First-principles data

Task: estimate the r2SCAN ΔSCF on r2SCAN+rVV10 geometries result for a surface Cu atom (bonded to O, and to Cl of the adsorbate; 0.7 Å below the adsorbate-free surface's top heavy atom; one of 3 alike) beside the adsorbed product of the step HfCl4 → HfCl3* + Cl* on bare (111) face of Cu2O (areal coverage of 0.81 per square nanometer) (remark: its lab check passed, but had no case like this; another termination may be more stable; the surface is metastable, as it has a lower form; the product may have lower forms; less sure for a transition metal in a compound).
Answer: initial-state part of the Cu 2p3/2 shift (relative to the substrate's own line) -0.29 eV